Computed values

Q: What does DFT-PBEsol give for corundum-type V₂O₃ (uniaxially strained by +1.6% along [0001]) (remark: doubtful)?
A: The lowest optical phonon frequency at Γ (imaginary shown as negative) is 230.6 cm⁻¹.

Q: What does hybrid DFT (HSE06) give for Y₄AsP₂Te (space group #65) (lattice fixed to that of Sc₄AsP₂Te)?
A: The lowest optical phonon frequency at Γ (imaginary shown as negative) is 99.89 cm⁻¹.

Q: What does SevenNet-l3i5 (machine-learned potential) give for Mo₂Si₃C₅ (space group #160) (uniaxial [0001] strain of -1.5%, laterally clamped)?
A: The lowest optical phonon frequency at Γ (imaginary shown as negative) is 58.01 cm⁻¹.

Q: What does DFT-PBEsol give for SrAg₂GaGe (space group #107)?
A: The lowest optical phonon frequency at Γ (imaginary shown as negative) is 50.20 cm⁻¹.